TaYN₂ [Pnma], dilute Se solute | r²SCAN | heat of solution of Se on N's site: 1.10 eV | heat of solution of Se on N's site at saturation: 3.77 eV | change of volume by one atom of Se on N's site: 15.2 Å³
Hf₂BN [Cmcm], dilute Se solute | r²SCAN | heat of solution of Se on N's site: 0.78 eV | heat of solution of Se on N's site at saturation: 3.68 eV | change of volume by one atom of Se on N's site: 16.6 Å³
ordered Zr₀.₂₅Ti₀.₇₅N [Cmmm], dilute Se solute | r²SCAN | heat of solution of Se on N's site: 1.50 eV | heat of solution of Se on N's site at saturation: 3.62 eV | change of volume by one atom of Se on N's site: 15.4 Å³
Ti2SiN [P63/mmc], dilute Se solute | r²SCAN | heat of solution of Se on N's site: 2.51 eV | heat of solution of Se on N's site at saturation: 4.00 eV | change of volume by one atom of Se on N's site: 16.7 Å³
W₂N₃ [Cm], dilute Se solute | r²SCAN | heat of solution of Se on N's site: 1.69 eV | heat of solution of Se on N's site at saturation: 2.57 eV | change of volume by one atom of Se on N's site: 8.4 Å³